First-principles data

Crystal & Case & Theory & Remark & Result \\
\hline
otherwise H-covered Si(110) & reaction SiH2Cl* → SiH* + HCl(g) (elimination from an adsorbed fragment; the group's Cl leaves with one of its own H atoms) at two bonded surface atoms (Si-SiH2Cl and Si-H), 1.25 nm² cell & transition-state theory on rev-vdW-DF2//r²SCAN+rVV10 & not checked against measurements; the products lie above the transition state & log10 of the rate constant of crossing the barrier in s⁻¹ (400 °C) -4.6; log10 of the rate constant of crossing the barrier in s⁻¹ (600 °C) -0.4; log10 of the rate constant of crossing the barrier in s⁻¹ (800 °C) 2.2; log10 of the rate constant of crossing the barrier in s⁻¹ (1000 °C) 4.0 \\
α-quartz SiO$_{2}$(0001) with a geminal silanol density of 9.7 nm⁻² & etch step (*O)2SiF2 + H2O(g) + H2O(g) → (*O)SiF2(OH) + *OH + H2O(g) (H2O breaking the Si-O back bond, with a second H2O as the proton's relay), 1.44 nm² cell & transition-state theory on r²SCAN+rVV10 & this method missed its lab check on barriers & log10 of the rate constant of crossing the barrier in s⁻¹ (from the adsorbed state, 25 °C) -11.5; log10 of the rate constant of crossing the barrier in s⁻¹ (from the adsorbed state, 250 °C) -2.4; log10 of the rate constant of crossing the barrier in s⁻¹ (from the adsorbed state, 600 °C) 2.2 \\